Q: What does HSE06 give for trigonal InAl₅As₃P₃ (space group P3m1) (under an applied pressure of 6 GPa)?
A: The a is 3.898 Å, the cell length c is 19.17 Å, the ρ is 3.735 g/cm3, the nearest-neighbor distance averaged over all atoms is 2.361 Å, the shortest P–X distance (X in the first shell) is 2.322 Å and the largest P–ligand distance in the first coordination shell is 2.362 Å.